Simulation summary

Calculations on the reaction Si2H6(g) → Si2H5* + H* (dissociative adsorption; Si2H5 goes to the Ge atom and H to the Si atom) at the two atoms of one dimer (bare Si and bare Ge) on otherwise H-passivated Si(001)-2×1 surface (in-plane supercell area 2.36 nm²) with r2SCAN+rVV10 (remark: not checked against measurements) yield an adsorption energy before reaction (negative if bound) of -0.51 eV and a reaction energy (from the separated reactants to the product) of -2.28 eV. Calculations on the etch step (*O)3SiF + FNO(g) → (*O)2SiF2 + *ONO (FNO breaking the Si-O back bond) on OH-terminated amorphous SiO₂ (4.1 OH nm⁻²) (Si site, starting coordination 1 F (1.58 Å) + 3 O (1.60, 1.61, 1.63 Å), rupture of the 1.60 Å bond, lateral cell area 1.45 nm²) with rev-vdW-DF2//r2SCAN+rVV10 (remark: not checked against measurements; one patch of a glass that a learned potential made; one site of one small amorphous model; the reference surface relaxed to a lower form; the surface is metastable, as it has a lower form) yield an adsorption energy before reaction (negative if bound) of -0.44 eV, a reaction energy (from the separated reactants to the product) of 0.02 eV and a reaction energy (from the separated reactants to the product, at the best site found) of -1.31 eV. Calculations on the reaction O-H* + Hf(MeCp)2Me(OMe) → O-Hf(MeCp)2Me* + MeOH (first ligand exchange) on hydroxylated monoclinic HfO₂(-111) with 2.3 terminal and 2.3 bridging OH/nm² (in-plane supercell area 1.31 nm²) with RPBE//r2SCAN+rVV10 (remark: not checked against measurements) yield an adsorption energy before reaction (negative if bound) of 1.46 eV, a reaction energy (from the separated reactants to the separated products) of 0.90 eV, a reaction energy (from the separated reactants to the adsorbed products, before desorption) of 1.38 eV and a desorption energy of the gaseous product of -0.48 eV. With r2SCAN+rVV10, we obtain for the etch step H2O2(g) → H2O (near the surface, with no covalent bond to it) + O (on its neighbour Si), with the surface's Si-Si parted (the first reaction of H2O2 near the C-Si dimer bond of (*Si)2(*SiH)CH; C in place of the reacting Si atom) on Si(100)-(2×1), with one H on each dimer atom (1.18 nm² cell) (remark: not checked against measurements) an adsorption energy before reaction (negative if bound) of -0.39 eV and a reaction energy (from the separated reactants to the product) of -2.20 eV. Calculations on the reaction O-H* + WF6 → O-WF5* + HF (first ligand exchange) on hydroxyl-covered α-Al₂O₃(0001) surface bearing 15.3 bridging OH groups nm⁻² (in-plane supercell area 1.37 nm²) with ωB97M-V//r2SCAN+rVV10 (remark: not checked against measurements) yield an adsorption energy before reaction (negative if bound) of -0.79 eV, a reaction energy (from the separated reactants to the separated products) of -0.56 eV, a reaction energy (from the separated reactants to the separated products, at the best site found) of -0.64 eV, a reaction energy (from the separated reactants to the adsorbed products, before desorption) of -1.20 eV and a desorption energy of the gaseous product of 0.64 eV. Calculations on the reaction (O)2TiCl2* + H2O → (O)2TiCl(OH)* + HCl (co-reactant's ligand exchange; following O-H* + TiCl4 → O-TiCl3* + HCl and then O-H* + O-TiCl3* → (O)2TiCl2* + HCl; the grafted Ti is bonded to two O of the surface) on OH-terminated anatase TiO₂(001) with 4.7 terminal OH groups per nm² (in-plane supercell area 1.28 nm²) with r2SCAN+rVV10 (remark: not checked against measurements) yield an adsorption energy before reaction (negative if bound) of -0.77 eV, a reaction energy (from the separated reactants to the separated products) of 0.19 eV, a reaction energy (from the separated reactants to the adsorbed products, before desorption) of -0.20 eV and a desorption energy of the gaseous product of 0.40 eV. With ωB97M-V//r2SCAN+rVV10, we obtain for the ligand transfer F* + SiHCl(CH3)2 → Cl* + SiHF(CH3)2, which hands Cl to a top Ga atom (originally bonded to 5 F) on GaF₃(01-12) (5-fold-coordinated site) (2.01 nm² slab cell) (remark: not checked against measurements) an adsorption energy before reaction (negative if bound) of -1.14 eV and a reaction energy (from the separated reactants to the adsorbed products, before desorption) of -1.40 eV. Calculations on the reaction O-H* + AlMe2(OiPr) → O-AlMe(OiPr)* + CH4 (first ligand exchange) on amorphous Ta₂O₅ surface with an OH density of 4.7 nm⁻² (in-plane supercell area 1.27 nm²) with r2SCAN+rVV10 (remark: not checked against measurements; one patch of a glass that a learned potential made) yield an adsorption energy before reaction (negative if bound) of -2.57 eV, a reaction energy (from the separated reactants to the separated products) of -3.46 eV, a reaction energy (from the separated reactants to the adsorbed products, before desorption) of -3.72 eV and a desorption energy of the gaseous product of 0.26 eV. With r2SCAN+rVV10, we obtain for the ligand transfer F* + Al(CH3)3 → CH3* + AlF(CH3)2, which hands CH3 to a top La atom (originally bonded to 9 F) on (0001) LaF₃ (1.33 nm² slab cell) (remark: not checked against measurements) an adsorption energy before reaction (negative if bound) of -1.56 eV and a reaction energy (from the separated reactants to the adsorbed products, before desorption) of -0.35 eV. With rev-vdW-DF2//r2SCAN+rVV10, we obtain for the reaction AsH3(g) → AsH2* + H* (dissociative adsorption) at the two atoms of one dimer (bare Si and bare Si) on clean Si(001)-2×1 having a lone gallium atom in the subsurface position just under the site (in-plane supercell area 2.36 nm²) (remark: not checked against measurements; the adsorbed state is at another site) an adsorption energy before reaction (negative if bound) of -0.84 eV. With HSE06-D3(BJ)//r2SCAN+rVV10, we obtain for the reaction Mg(C5H5)2(g) + H* → MgC5H5* + C5H6(g) (exchange with a surface group; the molecule's C atom bonds to the surface group's H atom, and the rest of the molecule stays on the surface) at a surface P atom on H-covered 2×2 GaP(001) surface (1 H atom per dimer, A_cell = 1.18 nm²) (remark: not checked against measurements) an adsorption energy before reaction (negative if bound) of -0.96 eV, a reaction energy (from the separated reactants to the separated products) of -0.10 eV, a reaction energy (from the separated reactants to the adsorbed products, before desorption) of -0.60 eV and a desorption energy of the gaseous product of 0.50 eV. With HSE06-D3(BJ)//r2SCAN+rVV10, we obtain for the etch step (*N)2SiF2 + FNO(g) → (*N)SiF3 + *N(NO) (FNO breaking the Si-N back bond; once the site has reacted with 1 HF) on amorphous Si₃N₄ terminated with 4.3 F atoms and 4.3 NH groups per nm² (reacting Si: initial d(Si-F) = 1.58, 1.58 Å, d(Si-N) = 1.72, 1.74 Å, 1.72 Å bond broken, 1.16 nm² supercell) (remark: not checked against measurements; one patch of a glass that a learned potential made; one site of one small amorphous model; the surface is metastable, as it has a lower form) an adsorption energy before reaction (negative if bound) of -0.36 eV and a reaction energy (from the separated reactants to the product, at the best site found) of -1.61 eV. With r2SCAN+rVV10, we obtain for the ligand transfer O* + Hhfac → O-H* + hfac*, which hands hfac to a top In atom (originally bonded to 5 O) on bare bixbyite-type In₂O₃(111) (1.78 nm² slab cell) (remark: not checked against measurements) an adsorption energy before reaction (negative if bound) of -1.21 eV, a reaction energy (from the separated reactants to the product) of -2.23 eV and a reaction energy (from the separated reactants to the product, in the surface's lowest form found) of -2.47 eV. With HSE06-D3(BJ)//r2SCAN+rVV10 with a ωB97M-V cluster correction, we obtain for the etch step (*Ge)(*GeH)2GeF + HF(g) → (*Ge)(*GeH)GeF2 + *GeH2 (HF breaking the Ge-Ge chain bond) on H-terminated Ge(110) (one H per surface Ge atom) (A_cell = 1.36 nm²) (remark: not checked against measurements) an adsorption energy before reaction (negative if bound) of -0.41 eV and a reaction energy (from the separated reactants to the product) of 0.40 eV. Calculations on the ligand transfer F* + GeCl4 → Cl* + GeFCl3, which hands Cl to a top Zr atom (originally bonded to 6 F) on β-ZrF4(100) (1.54 nm² cell) with RPBE//r2SCAN+rVV10 (remark: not checked against measurements) yield an adsorption energy before reaction (negative if bound) of 0.65 eV, a reaction energy (from the separated reactants to the separated products) of 0.48 eV, a reaction energy (from the separated reactants to the adsorbed products, before desorption) of 1.17 eV and a desorption energy of the gaseous product of -0.69 eV. Calculations on the etch step *Mg + *OH + HCl(g) → *Mg-Cl + H2O(g) (HCl turning OH into H2O; once the site has reacted with 1 HCl) on unpassivated MgO(100) surface (A_cell = 1.41 nm²) with HSE06-D3(BJ)//r2SCAN+rVV10 (remark: not checked against measurements) yield an adsorption energy before reaction (negative if bound) of -0.78 eV and a reaction energy (from the separated reactants to the separated products) of 0.42 eV. With RPBE//r2SCAN+rVV10, we obtain for the reaction N2H4(g) → N2H3* + H* (dissociative adsorption; N2H3 goes to the Ga rest atom and H to the Ga adatom) at an adatom and the nearest rest atom (bare Ga and bare Ga) on bare GaN(0001)-2×2 surface with Ga adatoms (in-plane supercell area 1.05 nm²) (remark: not checked against measurements) an adsorption energy before reaction (negative if bound) of -0.91 eV and a reaction energy (from the separated reactants to the product) of -0.41 eV. With rev-vdW-DF2//r2SCAN+rVV10, we obtain for the reaction Si2H6(g) → Si2H5* + H* (dissociative adsorption) at the two atoms of one dimer (bare Si and bare Si) on clean Si(001)-2×1, with one Sb atom in the nearest like top site that isn't bonded to the site (2.36 nm² cell) (remark: not checked against measurements) an adsorption energy before reaction (negative if bound) of -0.57 eV and a reaction energy (from the separated reactants to the product) of -2.37 eV. Calculations on the reaction N-H* + AlEt3 → N-AlEt2* + C2H6 (first ligand exchange) on AlN(10-10), with one NH2 on each top Al and one H on each top N (0.93 nm² cell) with r2SCAN+rVV10 (remark: not checked against measurements) yield an adsorption energy before reaction (negative if bound) of -1.63 eV, a reaction energy (from the separated reactants to the separated products) of -2.30 eV, a reaction energy (from the separated reactants to the separated products, at the best site found) of -2.70 eV, a reaction energy (from the separated reactants to the adsorbed products, before desorption) of -2.63 eV and a desorption energy of the gaseous product of 0.33 eV. With rev-vdW-DF2//r2SCAN+rVV10, we obtain for the reaction Al(CH3)3(g) → Al(CH3)2* + CH3* (dissociative adsorption; Al(CH3)2 goes to the P atom and CH3 to the In atom) at two bonded surface atoms (bare In and bare P) on pristine InP(110) (A_cell = 1.47 nm²) (remark: not checked against measurements) an adsorption energy before reaction (negative if bound) of -1.23 eV and a reaction energy (from the separated reactants to the product) of -1.14 eV. Calculations on the reaction SiHCl(g) → SiHCl* (addition to dangling bonds; the Si atom bridges the two sites) at two neighbouring atoms of a step's edge (bare C and bare C) on H-covered 4H-SiC(0001) with bilayer steps, apart from the reacting sites (in-plane supercell area 2.62 nm²) with r2SCAN+rVV10 (remark: not checked against measurements; one of the step's bonds has already formed) yield an adsorption energy before reaction (negative if bound) of -3.32 eV.